{"compound": "Al3Ir", "space_group": "P63/mmc", "system": "free-standing 0.46 nm diameter [10-10] nanowire, 8 atoms per repeat, as Al6Ir2", "method": "r2SCAN", "remark": "partly reconstructed from the ideal cut; magnetic here, unlike the bulk, perhaps spuriously", "average relaxation-induced bond strain with respect to the ideal as-cut geometry [%]": 4.3, "greatest width of the nanowire between atomic centres [Å]": 3.2}
{"compound": "orthorhombic palladium monosilicide (PdSi)", "space_group": "Pnma, no. 62", "system": "freestanding NW (wire axis ∥ [010], D = 1.36 nm), 34 atoms per repeat, as Pd17Si17", "method": "r2SCAN", "average relaxation-induced bond strain with respect to the ideal as-cut geometry [%]": -1.1, "greatest width of the nanowire between atomic centres [Å]": 12.8}